thermal ALD of Ti5Si3 on Si/Ti-terminated Ti5Si3(0001) from Ti(C6H6)2, then SiH4, then H2, doses: 10 Pa for 2 s then 100 Pa for 10 s then 100 Pa for 10 s, with 5 s purges by a mean-field microkinetic model on RPBE//rev-vdW-DF2 (worse than guessing on published processes) (remark: this model missed its lab check; growth from the precursor alone may be false; the model has no sink for the precursor's carbon, so any that stays limits growth; self-limited growth, off the film's composition, with solid TiH2 favoured) -> net GPC (Si, 100 °C) 0.00 atoms/nm², net GPC (Ti, 100 °C) 0.26 atoms/nm²
thermal ALD of TiSi2 on Si-terminated C49-TiSi2(021) (axes a < c < b) from Ti(N(CH3)2)3Cp, then Si2Cl6, then H2, doses: 10 Pa for 2 s then 100 Pa for 10 s then 100 Pa for 10 s, with 5 s purges by a mean-field microkinetic model on RPBE//rev-vdW-DF2 (worse than guessing on published processes) (remark: this model missed its lab check; the model has no sink for the precursor's carbon, so any that stays limits growth; no growth of TiSi2; that may be false, as this functional puts deposition too far uphill) -> net GPC (Si, 400 °C) 0.00 atoms/nm², net GPC (Ti, 400 °C) 0.00 atoms/nm²